First-principles data

| compound | space group | case | functional | remark | result |
|---|---|---|---|---|---|
| a-HfO2 between ruthenium (0001) contacts | - | O atom (bonded to 2 Hf at 2.00 to 2.03 Å and 1 Ru at 2.32 Å; 2.4 Å into the amorphous HfO2 from the electrode's outer plane) in a stack | r2SCAN ΔSCF | atoms' shifts narrowly missed their lab check; one small model of the interface; the stack has a lower, rebuilt form; the shift's zero is unsure by a few tenths of an eV | O 1s core-electron binding energy shift (ΔCEBE), zeroed at the mean for amorphous HfO2 lying 3 to 5.5 Å from the metal -0.18 eV |
| clean C54-TiSi2(001) | - | surface Ti atom (bonded to 6 Si, and to N of the adsorbate; 0.1 Å below the adsorbate-free surface's top heavy atom) beside adsorbed atomic N, coverage 0.64 per nm² | RPBE ΔSCF on r2SCAN+rVV10 geometries | its lab check passed, but had no case like this; the thin slab distorts; the surface is metastable, as it has a lower form | Ti 2p3/2 BE shift from the substrate signal 0.49 eV |
| InGaZnO4 with an amorphous structure | - | O atom (bonded to 1 In and 3 Zn; 3.57 Å from the defect) at interstitial H (charge -1; as a hydroxyl; nearest metals Zn at 2.4 Å, Zn at 2.5 Å, Zn at 2.6 Å, In at 2.6 Å and Ga at 2.8 Å) | DFT-r2SCAN | such values missed their lab check; a learned potential made the glass; it may ionize in a larger cell; metals trap two of the electrons, and in HSE06 such forms are almost never as stable as charge +1 | ¹⁷O quadrupole coupling constant (C_Q) 2.92 MHz; quadrupolar asymmetry parameter η_Q 0.67 |
| dinickel silicide | Pnma, #62 | one H atom captured by the Ni monovacancy, the lowest of the inequivalent Ni sites, H next to 2 Ni and 1 Si | DFT-r2SCAN | - | Bader charge on H -0.17 e; H Bader volume 3.7 Å3 |
| monoclinic HfO2 | P21/c | interstitial B, net spin 1 μB at charge +2 and 0 μB at charge +1, in a metastable form at charge +1 | DD-r2SCAN | one charge is never the lowest (negative U) | total mass-weighted distortion ΔQ (+2/+1) 3.20 amu^½ Å; max. atomic displacement, +2/+1 0.20 Å |
| α-cristobalite SiO2(101) with 4.9 single silanols per nm² | - | band of the antisymmetric deformation of CH3 bonded to C (2 modes per cell) at the reacting site after the step O-H* + Ru(EtCp)(dmpd) → O-Ru(EtCp)* + Hdmpd (dmpd = 2,4-dimethylpentadienyl), 1.6 nm² cell | r2SCAN+rVV10 | such values missed their lab check in r2SCAN+rVV10; the product may have lower forms | harmonic vibrational frequency of the band's lowest mode 1485 cm⁻¹; highest harmonic frequency in the band 1501 cm⁻¹ |
| gas-phase ion-pair formation e⁻ + SiF3(dmae) → SiF2(dmae)⁺ + F⁻ + e⁻ | - | dmae: 2-dimethylaminoethoxo | r2SCAN-D4//ωB97X-D3(BJ) | not checked against measurements | reaction threshold energy from thermochemistry at 0 K 8.34 eV |
| gas-phase dissociative electron attachment e⁻ + SiHMeCl2 → SiMeCl2⁻ + H | - | - | PBE0-D3(BJ)//ωB97X-D3(BJ) | not checked against measurements | reaction threshold energy from thermochemistry at 0 K 1.66 eV |
| H/Si(111) (H-capped everywhere but the reacting site) | - | band of the Si-H stretch of SiH bonded to three Si (one mode per cell) at the reacting site after the step GeH4(g) → GeH3* + H* (at two neighbouring top atoms (bare Si and bare Si)), 1.2 nm² cell | r2SCAN+rVV10 | not checked against measurements; this method's intensities are noisy on Si and Ge, and weak ones by twofold or more; the product may have lower forms | infrared intensity per cell for polarization perpendicular to the surface 14 km/mol |
| gas-phase DEA reaction OsO3F + e⁻ → OsO2F + O⁻ | - | - | ωB97M-V//ωB97X-D3(BJ) | not checked against measurements | reaction threshold energy from thermochemistry at 0 K 2.07 eV |
| coincidence interface of Al3Sc(111) with Ta-terminated WC-type TaN(0001) | - | matched at 1:4 surface cells, rotated by 0°, TaN strained by -1.6% and -1.6% | DFT-PBEsol | not checked against measurements; an idealized interface; its electronic or magnetic state is unsure | cleavage work within the Al3Sc film or substrate, leaving its interfacial layer attached 2.88 J/m^2 |
| aqueous cleavage of the Hf-O bond of Hf(OH)3-OAl(OH)2(H2O) (a cluster model of doped or mixed HfO2) by F⁻ | - | 3 further explicit waters, etchant at 1 mol/L, a path on which the metal first binds the new group | LC-ωPBE-D3(BJ)/SMD//B3LYP-D4 | this method missed its lab check; the metal has fewer neighbors than in many solids, so may react far more easily than its film; the metal may hold too few waters; ωB97M-V's barriers on metals are below measured ones; forms with a further bridge, which can be much lower, were left out | Gibbs free energy of activation ΔG‡ at 25 °C for the greatest climb from the reactants or any previously reached minimum 56.7 kJ/mol; lg(k/s⁻¹) per bond from Eyring theory at 25 °C and c(etchant) = 1 mol/L 2.9 |